Simulation summary

DFT-r2SCAN predicts that substitutional germanium on the nitrogen site in cubic HfN (space group Fm-3m) (remark: not checked against measurements) has a heat of solution of germanium (references: bulk Ge, N2) of 6.34 eV.